Computed values

| compound | symmetry | method | remark | YNbO₄–YTaO₄ mixing energy (P21 endmembers as reference) [meV/atom] |
|---|---|---|---|---|
| ordered YTa₀.₅Nb₀.₅O₄ | No. 1 | LAK | doubtful: it includes the strain energy of another functional's geometry | 1.096 |